{"compound": "RuS", "system": "neutral Ru vacancy in a sheet, 36-atom cell", "method": "DFT-PBEsol", "remark": "doubtful", "electron work function [eV]": 4.73}
{"compound": "Si2Te3", "system": "Al_Si (4-fold site) in a sheet, 1-in-16 replacement", "method": "hybrid DFT (HSE06)", "electron work function [eV]": 4.87}